Calculations on hexagonal Al₂Pd (space group P-62m, No. 189) with MS-B86bl yield a ΔEf of -0.66 eV atom⁻¹.
With GGA-PBEsol, we obtain for tetragonal CaNiSi₃ (space group I4mm, No. 107) a ΔEf of -0.57 eV atom⁻¹.
Calculations on rhombohedral P₃RbZn₄ (space group R-3m, No. 166) with PET-OMat-S+D3(BJ) (machine-learned potential) yield a ΔEf of -0.27 eV atom⁻¹.
Calculations on triclinic Cd₂SSe₂TeZn₂ (space group P1, No. 1) with AM05 yield a ΔEf of -0.56 eV atom⁻¹.
With SOGGA, we obtain for monoclinic Br₂ClHK₄ (space group P2/m, No. 10) a ΔEf of -1.41 eV atom⁻¹.
Calculations on orthorhombic Se₃Y₂ (space group Fddd, No. 70) with r2SCAN+D3(BJ) yield a ΔEf of -2.22 eV atom⁻¹.
With PET-OMat-S (machine-learned potential), we obtain for tetragonal CuLaP₂ (space group I-4m2, No. 119) a ΔEf of -0.89 eV atom⁻¹.
Calculations on delafossite CoPdO2 (space group R-3m) with r2SCAN+rVV10 yield a ΔEf of -1.12 eV atom⁻¹.